* rhombohedral K₃Au₃Sb₂ (R3̄m): r²SCAN+rVV10 electron occupation of the 5p subshell per antimony atom 4.2, occupied Sb 5p band center relative to the valence band maximum -1.75 eV
* orthorhombic Ba₂InAlSe₅ (Cmc2₁): r²SCAN+rVV10 electron occupation of the 4p subshell per selenium atom 4.9, occupied Se 4p band center relative to the valence band maximum -1.60 eV
* triclinic Mn₄(PO₄)₃ (P1̄): r²SCAN+U electron occupation of the 3d subshell per manganese atom 5.1, occupied Mn 3d band center relative to the valence band maximum -2.75 eV, electron occupation of the 3p subshell per phosphorus atom 1.0, occupied P 3p band center relative to the valence band maximum -6.27 eV, electron occupation of the 2p subshell per oxygen atom 5.1, occupied O 2p band center relative to the valence band maximum -4.09 eV
* monoclinic C₁₂H₁₈ClNO₂ (P2₁): r²SCAN+rVV10 electron occupation of the 2p subshell per carbon atom 2.9, occupied C 2p band center relative to the valence band maximum -4.28 eV, electron occupation of the 1s subshell per hydrogen atom 0.7, occupied H 1s band center relative to the valence band maximum -5.14 eV, electron occupation of the 2p subshell per oxygen atom 4.4, occupied O 2p band center relative to the valence band maximum -3.93 eV
* AgHg2InS4 (I-42m): r²SCAN+rVV10 electron occupation of the 4d subshell per silver atom 9.8, occupied Ag 4d band center relative to the valence band maximum -2.93 eV, electron occupation of the 5d subshell per mercury atom 10, occupied Hg 5d band center relative to the valence band maximum -6.63 eV, electron occupation of the 5s subshell per indium atom 0.9, occupied In 5s band center relative to the valence band maximum -7.04 eV
* PrRh4B4 (P42/nmc): r2SCAN meta-GGA electron occupation of the 5d subshell per praseodymium atom 2.1, centre of gravity of the occupied Pr 5d states with respect to the Fermi energy -3.54 eV, electron occupation of the 4d subshell per rhodium atom 8.1, centre of gravity of the occupied Rh 4d states with respect to the Fermi energy -3.43 eV, electron occupation of the 2p subshell per boron atom 2.4, centre of gravity of the occupied B 2p states with respect to the Fermi energy -4.52 eV
* cubic ordered BaHf₀.₅Ti₀.₅O₃ (Fm3̄m): r2SCAN meta-GGA electron occupation of the 5p subshell per barium atom 5.9, occupied Ba 5p band center relative to the valence band maximum -10.28 eV, electron occupation of the 5d subshell per hafnium atom 1.8, occupied Hf 5d band center relative to the valence band maximum -2.85 eV, electron occupation of the 3d subshell per titanium atom 2.0, occupied Ti 3d band center relative to the valence band maximum -2.89 eV
* hexagonal Ba₃Rh₂WO₉ (P6₃/mmc): r2SCAN meta-GGA electron occupation of the 5p subshell per barium atom 5.9, occupied Ba 5p band center relative to the valence band maximum -12.11 eV, electron occupation of the 4d subshell per rhodium atom 7.3, occupied Rh 4d band center relative to the valence band maximum -2.69 eV, electron occupation of the 5d subshell per tungsten atom 3.1, occupied W 5d band center relative to the valence band maximum -5.88 eV
* tetragonal CaNi₄Ge₆ (I4̄2m): r2SCAN meta-GGA electron occupation of the 3d subshell per nickel atom 8.9, centre of gravity of the occupied Ni 3d states with respect to the Fermi energy -2.70 eV, electron occupation of the 4s subshell per germanium atom 1.5, centre of gravity of the occupied Ge 4s states with respect to the Fermi energy -9.02 eV, electron occupation of the 4p subshell per germanium atom 2.9, centre of gravity of the occupied Ge 4p states with respect to the Fermi energy -3.97 eV
* monoclinic La₆RuPt₃ (P2₁/c): r2SCAN meta-GGA electron occupation of the 5d subshell per lanthanum atom 2.0, centre of gravity of the occupied La 5d states with respect to the Fermi energy -2.17 eV, electron occupation of the 4f subshell per lanthanum atom 0.2, centre of gravity of the occupied La 4f states with respect to the Fermi energy -2.23 eV, electron occupation of the 4d subshell per ruthenium atom 7.4, centre of gravity of the occupied Ru 4d states with respect to the Fermi energy -2.10 eV
* tetragonal ScPdIn₂ (I4/mmm): r2SCAN meta-GGA electron occupation of the 3d subshell per scandium atom 1.9, centre of gravity of the occupied Sc 3d states with respect to the Fermi energy -1.93 eV, electron occupation of the 4d subshell per palladium atom 9.3, centre of gravity of the occupied Pd 4d states with respect to the Fermi energy -3.30 eV, electron occupation of the 5s subshell per indium atom 1.1, centre of gravity of the occupied In 5s states with respect to the Fermi energy -5.68 eV
* monoclinic C₅H₉BCl₃CuNO₃ (Cc): r²SCAN+rVV10 electron occupation of the 3p subshell per chlorine atom 5.6, occupied Cl 3p band center relative to the valence band maximum -1.87 eV
* Ti3W(PO4)6 (R3): r2SCAN meta-GGA electron occupation of the 2p subshell per oxygen atom 5.0, occupied O 2p band center relative to the valence band maximum -2.99 eV
* monoclinic Ca₁₁Zn₆Sb₁₂ (C2/m): r²SCAN+rVV10 electron occupation of the 3d subshell per zinc atom 10, occupied Zn 3d band center relative to the valence band maximum -7.72 eV, electron occupation of the 5s subshell per antimony atom 1.8, occupied Sb 5s band center relative to the valence band maximum -9.38 eV, electron occupation of the 5p subshell per antimony atom 4.7, occupied Sb 5p band center relative to the valence band maximum -2.41 eV
* rhombohedral Sr₃Ce₃NpN₈ (R3̄m): r2SCAN meta-GGA electron occupation of the 5d subshell per cerium atom 1.7, occupied Ce 5d band center relative to the valence band maximum -2.33 eV, electron occupation of the 4f subshell per cerium atom 0.9, occupied Ce 4f band center relative to the valence band maximum -1.26 eV, electron occupation of the 6d subshell per neptunium atom 1.9, occupied Np 6d band center relative to the valence band maximum -2.71 eV
* hexagonal LaPtCu (P6₃/mmc): r2SCAN meta-GGA electron occupation of the 3d subshell per copper atom 9.7, centre of gravity of the occupied Cu 3d states with respect to the Fermi energy -2.98 eV
* orthorhombic YCoGa₂ (Cmmm): r2SCAN meta-GGA electron occupation of the 4d subshell per yttrium atom 2.0, centre of gravity of the occupied Y 4d states with respect to the Fermi energy -2.25 eV, electron occupation of the 3d subshell per cobalt atom 7.9, centre of gravity of the occupied Co 3d states with respect to the Fermi energy -1.84 eV, electron occupation of the 4s subshell per gallium atom 1.1, centre of gravity of the occupied Ga 4s states with respect to the Fermi energy -6.72 eV
* monoclinic C₉H₁₂N₂O₅ (C2): r²SCAN+rVV10 electron occupation of the 2p subshell per nitrogen atom 3.9, occupied N 2p band center relative to the valence band maximum -6.77 eV
* Rb3Y(AsO4)2 (P-3m1): r2SCAN meta-GGA electron occupation of the 4p subshell per rubidium atom 6.0, occupied Rb 4p band center relative to the valence band maximum -8.81 eV, electron occupation of the 4d subshell per yttrium atom 1.2, occupied Y 4d band center relative to the valence band maximum -3.08 eV, electron occupation of the 4s subshell per arsenic atom 0.5, occupied As 4s band center relative to the valence band maximum -7.80 eV
* rhombohedral BaCa₆O(AsO₄)₄ (R3̄m): r2SCAN meta-GGA electron occupation of the 5p subshell per barium atom 5.9, occupied Ba 5p band center relative to the valence band maximum -11.41 eV, electron occupation of the 4s subshell per arsenic atom 0.5, occupied As 4s band center relative to the valence band maximum -8.94 eV, electron occupation of the 4p subshell per arsenic atom 1.2, occupied As 4p band center relative to the valence band maximum -5.54 eV
* orthorhombic Sc₅TiPt₆ (Immm): r2SCAN meta-GGA electron occupation of the 3d subshell per scandium atom 1.8, centre of gravity of the occupied Sc 3d states with respect to the Fermi energy -3.02 eV, electron occupation of the 3d subshell per titanium atom 2.8, centre of gravity of the occupied Ti 3d states with respect to the Fermi energy -2.94 eV, electron occupation of the 5d subshell per platinum atom 9.0, centre of gravity of the occupied Pt 5d states with respect to the Fermi energy -3.89 eV
* tetragonal TiSn₂O₄ (P4₂/mbc): r2SCAN meta-GGA electron occupation of the 2p subshell per oxygen atom 5.0, occupied O 2p band center relative to the valence band maximum -4.09 eV
* tetragonal Hf₄MnBi₂ (I4/mcm): r2SCAN meta-GGA electron occupation of the 6p subshell per bismuth atom 3.6, centre of gravity of the occupied Bi 6p states with respect to the Fermi energy -2.96 eV
* monoclinic K₃SiSe₃ (C2/m): r²SCAN+rVV10 electron occupation of the 3p subshell per potassium atom 6.0, occupied K 3p band center relative to the valence band maximum -13.39 eV, electron occupation of the 3p subshell per silicon atom 2.4, electron occupation of the 4p subshell per selenium atom 5.0, occupied Se 4p band center relative to the valence band maximum -1.41 eV
* Na2BaCuF8 (P-1): r2SCAN meta-GGA electron occupation of the 5p subshell per barium atom 5.9, occupied Ba 5p band center relative to the valence band maximum -9.04 eV, electron occupation of the 3d subshell per copper atom 8.7, occupied Cu 3d band center relative to the valence band maximum -3.19 eV, electron occupation of the 2p subshell per fluorine atom 5.6, occupied F 2p band center relative to the valence band maximum -1.94 eV
* Fe2PdAl3 (P4/mmm): r2SCAN meta-GGA electron occupation of the 3d subshell per iron atom 7.0, centre of gravity of the occupied Fe 3d states with respect to the Fermi energy -2.10 eV, electron occupation of the 4d subshell per palladium atom 9.4, centre of gravity of the occupied Pd 4d states with respect to the Fermi energy -4.18 eV, electron occupation of the 3p subshell per aluminum atom 2.3, centre of gravity of the occupied Al 3p states with respect to the Fermi energy -4.17 eV
* monoclinic RaMn(PO₄)F₂ (P2₁/c): r²SCAN+U electron occupation of the 2p subshell per fluorine atom 5.7, occupied F 2p band center relative to the valence band maximum -3.84 eV
* tetragonal BaPr₂PdO₅ (P4/mbm): r2SCAN meta-GGA electron occupation of the 5p subshell per barium atom 5.9, occupied Ba 5p band center relative to the valence band maximum -11.66 eV, electron occupation of the 5d subshell per praseodymium atom 1.3, occupied Pr 5d band center relative to the valence band maximum -2.78 eV, electron occupation of the 4d subshell per palladium atom 8.5, occupied Pd 4d band center relative to the valence band maximum -2.20 eV
* tetragonal HfTiMnRh (P4mm): r2SCAN meta-GGA electron occupation of the 5d subshell per hafnium atom 3.1, centre of gravity of the occupied Hf 5d states with respect to the Fermi energy -2.69 eV, electron occupation of the 3d subshell per titanium atom 2.8, centre of gravity of the occupied Ti 3d states with respect to the Fermi energy -2.19 eV, electron occupation of the 3d subshell per manganese atom 6.0, centre of gravity of the occupied Mn 3d states with respect to the Fermi energy -1.46 eV
* Li7PuO6 (R3): r²SCAN+U electron occupation of the 6d subshell per plutonium atom 1.7, occupied Pu 6d band center relative to the valence band maximum -3.12 eV, electron occupation of the 5f subshell per plutonium atom 4.6, occupied Pu 5f band center relative to the valence band maximum -1.52 eV, electron occupation of the 2p subshell per oxygen atom 5.1, occupied O 2p band center relative to the valence band maximum -2.02 eV
* orthorhombic RhPtB (Pmn2₁): r2SCAN meta-GGA electron occupation of the 4d subshell per rhodium atom 8.2, centre of gravity of the occupied Rh 4d states with respect to the Fermi energy -2.72 eV, electron occupation of the 5d subshell per platinum atom 8.8, centre of gravity of the occupied Pt 5d states with respect to the Fermi energy -3.81 eV, electron occupation of the 2p subshell per boron atom 2.4, centre of gravity of the occupied B 2p states with respect to the Fermi energy -5.06 eV
* trigonal Eu₃P₆O₆N₈ (P3̄): r2SCAN meta-GGA electron occupation of the 2p subshell per oxygen atom 4.8, occupied O 2p band center relative to the valence band maximum -7.03 eV, electron occupation of the 2p subshell per nitrogen atom 3.9, occupied N 2p band center relative to the valence band maximum -6.56 eV